DFT results

| Crystal | Space group | System | Method | Remark | Density of states within about 0.4 eV of the Fermi level [states/eV per atom] |
|---|---|---|---|---|---|
| HfNbCuSi2 | C2/m | W substituting for Nb, 1 in 6 | SOGGA | - | 0.312 |
| monoclinic Ag₂HfP₂ | C2/m | - | vdW-DF3-opt2 | doubtful: the average over energy may be far from the value at the Fermi level itself, and can even change the other way | 0.164 |
| cubic antiperovskite Ba₃SnN | - | In_Sn defect, 1 of 8 replaced | r2SCAN meta-GGA | - | 1.143 |
| hexagonal Zr₃GeN₂ | P6₃/mmc | Mo_Zr defect (3-fold site), 1 of 18 replaced | HSE12s | - | 0.297 |